ordered LiBa0.5Ca0.5Sb0.25As0.75 [No. 8] was studied in PBEsol (remark: doubtful: it relaxed to a cell whose proportions differ from the given one's by over 8%), where its bulk modulus equals 41 GPa. Within PBEsol, Pd5 Sn1 [No. 5] (remark: doubtful: it relaxed to a cell whose proportions differ from the given one's by over 8%) is found to have a bulk modulus of 188 GPa. Ca1 La1 Si2 [No. 38] was studied in HSE06, where its bulk modulus equals 65 GPa. Within PBEsol, Nb3W3Ge2Si [P-62m] is found to have a bulk modulus of 237 GPa. Within PET-MAD-S 1.6 (machine-learned potential), C6 Si3 Ta1 Zr2 [No. 156] is found to have a bulk modulus of 179 GPa. Within PBEsol, Cs2Ac2Se3S [Pm] is found to have a bulk modulus of 33 GPa. Within PET-OMat-S+D3(BJ) (machine-learned potential), ordered In0.75Ga0.25Te0.25Se0.25S0.5 [No. 8] is found to have a bulk modulus of 28 GPa. Within GAM, As3 Bi1 Tl4 [No. 215] is found to have a bulk modulus of 25 GPa. Nb2 Re1 Zn1 [No. 123] was studied in PBEsol, where its bulk modulus equals 206 GPa. Au1 P1 Sr2 [No. 160] was studied in optB88-vdW, where its bulk modulus equals 39 GPa. InSnSb [P63mc] was studied in PET-OMAD-S (machine-learned potential), where its bulk modulus equals 36 GPa. Within PBEsol, Ge2 Mg4 Pt1 Zn1 [No. 187] is found to have a bulk modulus of 71 GPa. Within PET-OMat-S (machine-learned potential), Bi1 Cu1 S4 Zr1 [No. 74] is found to have a bulk modulus of 64 GPa. Co1 Ni2 Zn3 [No. 123] was studied in HSE06, where its bulk modulus equals 159 GPa. Within SevenNet-0 (machine-learned potential), Ca4 La1 Y3 Zn4 [No. 8] is found to have a bulk modulus of 37 GPa. Within PET-MAD-S 1.6 (machine-learned potential), As1 Ga1 In5 P1 Sb4 [No. 8] is found to have a bulk modulus of 48 GPa. In5 Sb3 Te3 [No. 25] was studied in PET-MAD-S 1.6 (machine-learned potential), where its bulk modulus equals 28 GPa. ordered In0.25Al0.75As0.25Sb0.75 [No. 160] was studied in PET-OMat-S (machine-learned potential), where its bulk modulus equals 49 GPa. Within PBEsol, MgHgSn2As4 [I-4] is found to have a bulk modulus of 53 GPa. Bi1 Cs1 F6 Rb2 [No. 146] was studied in SevenNet-0 (machine-learned potential), where its bulk modulus equals 24 GPa. CaTl2Cl4 [C2/m] was studied in r2SCAN, where its bulk modulus equals 14 GPa. Lu1 O8 Sc1 V2 [No. 119] was studied in HISS, where its bulk modulus equals 162 GPa. Within r2SCAN, C3 Hf2 N1 Nb2 [No. 47] is found to have a bulk modulus of 279 GPa. Within PBEsol, ordered In0.5Ga0.5VAs2 [No. 38] is found to have a bulk modulus of 62 GPa.